Crystal; Symmetry; System; Functional; Remark; Result
alpha-Al₂O₃; No. 167; P_{O}, -1 charge state, 1 × 10²⁰ defects per cm³, excluding scattering by free carriers, isotropic average; HSE06 (partly with r2SCAN force constants) + T-matrix and Boltzmann transport; "the same calculation in r2SCAN missed its lab check on dopants that give free carriers; the defect's scattering is probably a little low"; "lattice thermal conductivity at 300 K with a boundary scattering length of 20 nm 10.0 W/mK; lattice thermal conductivity at 300 K with a boundary scattering length of 100 nm 15.5 W/mK; lattice thermal conductivity at 300 K with a boundary scattering length of 1000 nm 22.8 W/mK"
4H-SiC; No. 186; Cr_{C}, 4H, Cr_C(k), q = +1, 3 unpaired spins, relaxed to an off-site Cr_i–V_C-like geometry, no phonon–carrier scattering, orientational average; PBEsol (partly with r2SCAN force constants) + T-matrix and Boltzmann transport; "the same calculation in r2SCAN missed its lab check on dopants that give free carriers; the defect's scattering is probably a little low; leaves out scattering by the defect's spin or reorientation; rough, as it's largely extrapolated to long waves; from a small supercell, whose images affect the defect strongly"; lattice part of the thermal conductivity at 300 K with 1 × 10²¹ defects per cm³ 49.1 W/mK
InAs; -; Si_{In}, defects of charge +1 at 1 × 10²⁰ cm⁻³, no scattering by free electrons or holes; r2SCAN + T-matrix and Boltzmann transport; "this method missed its lab check on dopants that give free carriers; the host's gap nearly or wholly closes in this functional"; κ_lat at 300 K with the defects modeled as pure mass disorder 19.5 W/mK
zinc-blende GaAs; F-43m; interstitial Mo, neutral; PBEsol (partly with r2SCAN force constants) + T-matrix and Boltzmann transport; "the same calculation in r2SCAN missed its lab check; from a small supercell, whose images affect the defect strongly; the force constants are rough"; "lattice thermal conductivity at 300 K for a defect concentration of 1 × 10¹⁷ cm⁻³ 35.8 W/mK; phonon thermal conductivity at 300 K and a defect density of 1 × 10¹⁸ cm⁻³ 35.0 W/mK; lattice heat conductivity for 1 × 10¹⁹ defects per cubic centimeter at 300 K 30.2 W/mK; lattice thermal conductivity at 300 K for a defect concentration of 1 × 10²⁰ cm⁻³ 18.1 W/mK; lattice part of the thermal conductivity at 300 K with 1 × 10²¹ defects per cm³ 7.71 W/mK"
monoclinic Ga₂O₃; -; Y_{Ga}, charge-neutral defects at octahedral gallium sites, mean over crystal directions; r2SCAN + T-matrix and Boltzmann transport; this method missed its lab check; "lattice thermal conductivity at 300 K for a defect concentration of 1 × 10¹⁷ cm⁻³ 18.7 W/mK; phonon thermal conductivity at 300 K and a defect density of 1 × 10¹⁸ cm⁻³ 18.7 W/mK; lattice heat conductivity for 1 × 10¹⁹ defects per cubic centimeter at 300 K 18.1 W/mK; lattice thermal conductivity at 300 K for a defect concentration of 1 × 10²⁰ cm⁻³ 15.2 W/mK; lattice part of the thermal conductivity at 300 K with 1 × 10²¹ defects per cm³ 9.02 W/mK"
MgO; -; B_{Mg}, defect charge +1, B in a relaxed off-site position, scattering by free carriers excluded, 1e20 defects per cm³; PBEsol (partly with r2SCAN force constants) + T-matrix and Boltzmann transport; "the same calculation in r2SCAN missed its lab check on dopants that give free carriers; the defect's scattering is probably a little low"; κ_lat at 300 K with the defect modeled as a pure force-constant perturbation 39.6 W/mK
bixbyite In2O3; Ia-3; Ta on In's site, C2-symmetric In site, charge +2, no free-carrier scattering; PBEsol (partly with r2SCAN force constants) + T-matrix and Boltzmann transport; "the same calculation in r2SCAN missed its lab check on dopants that give free carriers; the defect's scattering is probably a little low"; "lattice thermal conductivity at 300 K for a defect concentration of 1 × 10¹⁷ cm⁻³ 12.8 W/mK; phonon thermal conductivity at 300 K and a defect density of 1 × 10¹⁸ cm⁻³ 12.8 W/mK; lattice heat conductivity for 1 × 10¹⁹ defects per cubic centimeter at 300 K 12.6 W/mK; lattice thermal conductivity at 300 K for a defect concentration of 1 × 10²⁰ cm⁻³ 11.4 W/mK; lattice part of the thermal conductivity at 300 K with 1 × 10²¹ defects per cm³ 7.73 W/mK"
C; Fd-3m; B on C's site, charge -1, no free-carrier scattering, 1e20 defects/cm³; PBEsol (partly with r2SCAN force constants) + T-matrix and Boltzmann transport; the same calculation in r2SCAN missed its lab check on dopants that give free carriers; "κ_lat at 300 K with the defects modeled as pure mass disorder 2280 W/mK; κ_lat at 300 K with the defect modeled as a pure force-constant perturbation 2000 W/mK"
AlN; -; Mo_{Al}, q = +3, w/o free-carrier scattering, directional avg.; r2SCAN + T-matrix and Boltzmann transport; "this method missed its lab check on dopants that give free carriers; the defect's scattering is probably a little low"; "lattice thermal conductivity at 300 K for a defect concentration of 1 × 10¹⁷ cm⁻³ 343 W/mK; phonon thermal conductivity at 300 K and a defect density of 1 × 10¹⁸ cm⁻³ 332 W/mK; lattice heat conductivity for 1 × 10¹⁹ defects per cubic centimeter at 300 K 264 W/mK; lattice thermal conductivity at 300 K for a defect concentration of 1 × 10²⁰ cm⁻³ 121 W/mK; lattice part of the thermal conductivity at 300 K with 1 × 10²¹ defects per cm³ 38.9 W/mK"
cubic BN; -; Na_{B}, charge state +1, 3 unpaired electrons, free-carrier scattering neglected, defect concentration 1 × 10²⁰ cm⁻³; HSE06 (partly with r2SCAN force constants) + T-matrix and Boltzmann transport; "the same calculation in r2SCAN missed its lab check on dopants that give free carriers; the defect's scattering is probably a little low; leaves out scattering by the defect's spin or reorientation; from a small supercell, whose images affect the defect strongly"; κ_lat at 300 K with the defect modeled as a pure force-constant perturbation 356 W/mK
diamond-cubic Ge; Fd-3m; interstitial H, charge -1, no free-carrier scattering; PBEsol (partly with r2SCAN force constants) + T-matrix and Boltzmann transport; "the same calculation in r2SCAN missed its lab check on dopants that give free carriers; from a small supercell, whose images affect the defect strongly; the host's gap nearly or wholly closes in this functional; sensitive to a small gap between the defect's levels"; "lattice thermal conductivity at 300 K for a defect concentration of 1 × 10¹⁷ cm⁻³ 49.9 W/mK; phonon thermal conductivity at 300 K and a defect density of 1 × 10¹⁸ cm⁻³ 49.6 W/mK; lattice heat conductivity for 1 × 10¹⁹ defects per cubic centimeter at 300 K 47.5 W/mK; lattice thermal conductivity at 300 K for a defect concentration of 1 × 10²⁰ cm⁻³ 37.3 W/mK; lattice part of the thermal conductivity at 300 K with 1 × 10²¹ defects per cm³ 19.3 W/mK"
zinc-blende GaP; F-43m; Mg on Ga's site, charge -1, no free-carrier scattering, 1e20 defects/cm³; HSE06 (partly with r2SCAN force constants) + T-matrix and Boltzmann transport; "the same calculation in r2SCAN missed its lab check on dopants that give free carriers; the defect's scattering is probably a little low"; κ_lat at 300 K with the defect modeled as a pure force-constant perturbation 61.8 W/mK